Computed values

With RPBE against the same mixture, we obtain for MgCo2NiC (space group P4/mmm) (compare: mixture) a RPBE reaction energy for formation from the competing phases of 16 meV/atom.

With r²SCAN+D4, we obtain for antimony oxysulfide (space group Pnma) an E_f of -0.62 eV atom⁻¹.